Calculated properties

With r²SCAN, we obtain for W12SiB6 (Im-3) a permittivity at 633 nm (ε1) of 4.3 and a permittivity at 633 nm (ε2) of 26.
With r2SCAN+SOC, we obtain for Mn3Ir5 intermetallic (Cmmm, #65) a magnetic anisotropy constant of 4.22 MJ/m³, a magnetic anisotropy energy of 0.97 meV per magnetic atom, a magnetic anisotropy field of 48 T, a magnetic hardness parameter of 10.49, a bound on the energy product of 10 kJ/m³ and a spin magnetisation of 0.22 T.
With r²SCAN, we obtain for Sr4In2N (strontium indium nitride) (I4_1/amd, #141) a mean Bader basin volume (Sr) of 21.9 Å³, a mean Bader basin volume (In) of 50.8 Å³ and a mean Bader basin volume (N) of 21.2 Å³.
With r2SCAN+rVV10, we obtain for Mg3AsP (P2_1/m, #11) an electron mass (along b) of 0.18 m_e, an electron mass (normal to the bc plane) of 0.91 m_e and an electron mass (along c) of 2.0 m_e.